DFT results

crystal  space group  system  functional  remark  cell volume per atom [A^3/atom]
trigonal BaMnWO6 (barium manganese tungsten oxide)  No. 149  -2% uniaxial strain parallel to [11-20]  DFT-HSE06  -  14.3
monoclinic Pt2S2Se4Ti  No. 12  -  rVV10  -  21.7
TeSe2  C2  -3% uniaxial strain along [010]  rVV10  doubtful: it relaxed to a cell whose proportions differ from the given one's by over 8%  29.0
trigonal RbLiCdS2 (rubidium lithium cadmium sulfide)  No. 156  -  PET-MAD-S 1.6 (machine-learned potential)  -  24.6
tetragonal ordered Cd0.8Hg0.2Se  No. 119  -  DFT-PBEsol  -  28.3
monoclinic CLa4S2Se  No. 10  -  DFT-PBEsol  -  24.4
trigonal Ba3HfSn2O9 (barium hafnium tin oxide)  No. 164  -  DFT-r2SCAN  -  14.2
tetragonal intermetallic MgTa2Sn  No. 123  -  rMS-RPBEl  -  18.8
monoclinic CdMgZnS3 (cadmium magnesium zinc sulfide)  No. 9  -  PET-OMAD-S (machine-learned potential)  -  22.0
cubic intermetallic CdPd2Cu  No. 225  -  DFT-r2SCAN  -  15.1
orthorhombic Cl3H2  No. 43  -  r²SCAN+D3(BJ)  -  18.4
tetragonal Ag2LiS4Sb  No. 82  +0.5% uniaxial strain parallel to [110]  PET-OMat-S (machine-learned potential)  -  23.9
Ca2SeTe  R-3m  -  DFT (LDA)  -  27.1
Rb2CdZnF6  Fm-3m  -  PET-MAD-S 1.6 (machine-learned potential)  -  15.4
rhombohedral ordered AlP0.5As0.25Sb0.25  No. 160  biaxially strained by +3% in the (0001) plane  DFT (LDA)  -  23.6
HfZr4  Immm  -  DFT-r2SCAN  -  22.9